Crystal; Theory; Remark; Energy barrier for rhodium-vacancy migration parallel to [001] [eV]; Energy barrier for rhodium-vacancy migration parallel to [1-30] [eV]; E_m^SIA along [001] for Rh [eV]; E_m^SIA along [1-30] for Rh [eV]
self-diffusion of rhodium along the Σ5 (310)[001] symmetric tilt boundary in fcc rhodium; RPBE; the same calculation in r2SCAN missed its lab check; 0.76; 0.77; 0.23; 0.21